Computed values

crystal  space group  system  theory  remark  result
CrNb2B2 (100)  P4/mbm, tetragonal  top layer half a plane of Cr, then B  r²SCAN  -  sphere-integrated magnetisation of the outermost chromium atoms 3.44 μB
Rb2NaHoF6  I4/m  interstitial F  r2SCAN with HSE06 band edges  -  zero-phonon line energy E_ZPL for capture of an electron by the defect with charge 0 6.30 eV; reorganization energy for electron capture by the q = 0 defect 2.44 eV; free-to-bound emission peak (radiative electron capture, initial q = 0) 3.86 eV; emission FWHM at 300 K for electron capture in charge state 0 0.97 eV
Nb2CS MAX phase  P6_3/mmc, hexagonal  dilute limit of Al doping  r²SCAN  it replaces S  solution enthalpy at the solid solubility limit 1.32 eV; solute-induced volume change 1.9 Å³ per solute atom
CuTiP2O8 (10-1)  P2_1/m, monoclinic  top layer 2 O, then O, from the bulk band edges  HSE06  -  ionisation energy 9.0 eV